Calculated properties

Calculations on the gas-phase reaction Ti(iBu)4 → Ti(iBu)3 + iBu with a collision-limit estimate on ωB97M-V//PBE0-D3(BJ) (remark: not checked against measurements) yield an upper limit of log10 k∞ (k∞ in s⁻¹) at 200 °C of -6.4, an upper limit of log10 k∞ (k∞ in s⁻¹) at 300 °C of -1.6 and an upper limit of log10 k∞ (k∞ in s⁻¹) at 400 °C of 1.8.

Calculations on m-phase HfO<sub>2</sub> (P21/c) with a titanium content of 6.25% of all cations (zero stress, one Hf<sub>30</sub>Ti<sub>2</sub>O<sub>64</sub> special quasirandom structure (SQS)) with r2SCAN+rVV10 yield an effective coordination number around Ti of 5.8, a mean interatomic distance from Ti to its bonded neighbors of 2.012 Å, an effective coordination number around Hf of 6.7, a mean interatomic distance from Hf to its bonded neighbors of 2.124 Å, an effective coordination number around O of 3.4 and a mean interatomic distance from O to its bonded neighbors of 2.117 Å.

Calculations on the dissociation of Zn(C<sub>2</sub>H<sub>5</sub>)(hfac)* into Zn(C<sub>2</sub>H<sub>5</sub>)* and hfac* on Rh(111) (hfac: hexafluoroacetylacetonate) with r2SCAN+rVV10//rev-vdW-DF2 (remark: the same calculation in rev-vdW-DF2 missed its lab check; the slab's lower magnetic state isn't used) yield an E<sub>a</sub> from the adsorbed reactant of 0.34 eV and an apparent activation energy relative to the gas-phase reactant of -3.05 eV.

With RPBE//r2SCAN+rVV10, we obtain for the reaction BH3(g) + H* → BH2* + H2(g) (exchange with a surface group; the two bonds swap partners) at a surface Si atom on fully strained Si<sub>0.5</sub>Ge<sub>0.5</sub>(001)-(2×1) on the Si lattice, H-covered, in-plane strain −2.0% (surface cell area 2.36 nm²) (remark: not checked against measurements; one random arrangement of the alloy; other bonds change too) a reaction energy with both reactants and products at infinite separation of 0.08 eV, a reaction energy from separated reactants to adsorbed products, before desorption of 0.18 eV and a desorption energy E<sub>des</sub> (gaseous product) of -0.10 eV.

Calculations on the reaction N(surface) + 3 HCl(g) → 3 Cl(surface) + NH3(g) on (10-10) face of beta-Si<sub>3</sub>N<sub>4</sub>, initially unpassivated, after 3.0 N per square nanometer are each substituted with 3 Cl (surface unit cell of 1.32 nm²) with RPBE//r2SCAN+rVV10 (remark: not checked against measurements; a rebuilt layer, which a real surface needn't reach; this coverage is unstable against its neighbours, or a lower structure was missed) yield an integral reaction energy at this coverage, averaged from zero coverage of -3.88 eV and an average ΔE of reaction over the coverage range from 2.3 per nm² to the present coverage of -4.20 eV.

With r²SCAN, we obtain for an O atom (bonded to 3 In and 1 Zn at 2.01 to 2.27 Å) in amorphous In-Ga-Zn oxide (In:Ga:Zn = 2:1:1) (defect-free, quenched sample 4) (remark: such values missed their lab check; a learned potential made the glass) an electric quadrupole coupling constant C_Q of the O-17 nucleus of 1.21 MHz and an asymmetry parameter of the nuclear quadrupole interaction of 0.86.

Calculations on a surface Mo atom (bonded to 2 O and 10 Mo, and to N of the adsorbate; 1.0 Å below the adsorbate-free surface's top heavy atom) beside intact adsorbed NO on O-covered Mo(110) (0.50 ML, threefold sites, 2×1) (surface concentration Γ = 0.89 nm⁻²) with r2SCAN on r2SCAN+rVV10 geometries (remark: a bond of the surface opens) yield a ground-state QTAIM charge of Mo of 0.98 e and a q<sub>Bader</sub>(Mo) with the core hole (hole charge included) of 0.51 e.

Calculations on a Zn atom (bonded to 5 O at 1.97 to 2.23 Å) in amorphous In-Ga-Zn-O (In:Ga:Zn = 2:1:3) (sample 2, generated by quenching, no defect introduced) with LAK on r2SCAN geometries (remark: such values missed their lab check; a learned potential made the glass) yield a ⁶⁷Zn quadrupolar coupling constant C_Q of 14.5 MHz.

With LAK + defect scattering theory, we obtain for Sn<sub>Co</sub> in cubic CoSi (space group P2<sub>1</sub>3) (remark: not checked against measurements; only the initial slope, as a whole at.% may add far less; may not be converged with the cell's size) a dilute-limit defect resistivity per at.% of 3620 μΩ cm per at.%.

With LDA, we obtain for a coherent, periodic multilayer of rock-salt-type SrO and BaO with layers parallel to (110) (3 and 1 cation planes in turn, stress-free, space group Pmmm) (remark: not checked against measurements) a calculated energy band gap of 2.26 eV.

Calculations on a free-standing (010) slab of polar orthorhombic (Pca21) Hf<sub>0.5</sub>Zr<sub>0.5</sub>O<sub>2</sub> with 6 cation layers (polar along c, Hf and Zr ordered in alternate layers, after adsorption of 1 NH<sub>3</sub> on each face of the 27 Å² cell) with one-shot HSE06 on r2SCAN+rVV10 orbitals and geometries (remark: not checked against measurements) yield a surface formation energy (mean of both faces, relative to the crystal and free NH3 at 0 K) of 1.01 J/m^2, an energy with respect to the bulk monoclinic (P21/c) phase and isolated NH<sub>3</sub> at 0 K of 344.7 meV per cation, an E<sub>rel</sub> of the parent crystal (reference: bulk monoclinic P21/c) of 66.1 meV per cation and a reaction energy per NH<sub>3</sub> taken up by the bare film (negative if exothermic) of -1.367 eV.

Calculations on Br atom elimination from CFClBr upon gas-phase electron capture to leave the CFCl⁻ anion with PBE0-D3(BJ)//ωB97X-D3(BJ) (remark: not checked against measurements) yield a thermochemical reaction threshold ΔE(0 K) of 0.99 eV.

Calculations on W(N(CH<sub>3</sub>)<sub>2</sub>)* → W* + N(CH<sub>3</sub>)<sub>2</sub>* on W(110) with RPBE//rev-vdW-DF2 yield an E<sub>a</sub> from the adsorbed reactant of 0.56 eV.

With harmonic transition-state theory on rev-vdW-DF2, we obtain for CI(ads) → C(ads) + I(ads) on Ru(0001) (remark: this method missed its lab check on barriers; no saddle was found on the path) a lg(k<sub>fwd</sub>/s⁻¹) at 200 °C of 13.0, a lg(k<sub>fwd</sub>/s⁻¹) at 300 °C of 13.1, a lg(k<sub>fwd</sub>/s⁻¹) at 400 °C of 13.1 and a log₁₀(k_−1/s⁻¹), reverse step, per site with θ = 1 for each reacting adsorbate, T = 300 °C of -3.4.

Calculations on O2 adsorbed on bare Cu(111) (coverage 1.14 per nm², intact) with rev-vdW-DF2 yield a shortest bond length between an O atom of the adsorbate and an Cu atom of the surface of 1.92 Å.

Calculations on the gas-phase reaction ZrCp2(NMe2)2 → ZrCp2H(NMe2) + MeN=CH2 with r2SCAN-D4//PBE0-D3(BJ) (remark: not checked against measurements) yield a single-step barrier height in enthalpy at 298 K of 195.1 kJ mol⁻¹.